Computed values

Cu (111), bare, tetrakis(ethylmethylamido)hafnium adsorbed on a full inhibitor layer of butanethiol (bound by BuSH → C4H9S* + ½ H2; 6.1 per nm²), less one molecule per cell,, surface cell area 1.48 nm², p = 10 Pa by transition-state theory on r2SCAN+rVV10 (remark: not checked against measurements; with estimated vibrations) → log10 of the equilibrium fractional coverage by the intact molecule, ignoring reactions (250 °C) -10.9
TiB2 (titanium diboride) (P6/mmm, #191), slip by 1/3[11-20] on the (0001) plane, d = 1.61 Å between the atomic planes on either side of the cut by r2SCAN → slip vector length 3.025 Å
HN(CH3)2 formation on Al/Ni-terminated NiAl(110) via Al(N(CH3)2) + H → Al + HN(CH3)2 (all species adsorbed) by rev-vdW-DF2 (remark: this method missed its lab check; the saddle is only one stage's, and another may be higher; DFT didn't follow the whole path) → activation barrier from the separately adsorbed reactants 1.31 eV
Si_3≡Si• centre near the interface of SiO2 on Si0.75Ge0.25(001) strained to Si, 0.8 Å into the Si0.75Ge0.25 from interface 2, total charge 0, reaction: Si• + HF → Si-F + H by r2SCAN (remark: one path at one site in one model; the released atom ends up bonded, not free; the products have a lower arrangement; not checked against measurements) → energy of the final state relative to the neutral dangling bond alone and HF in the gas -0.51 eV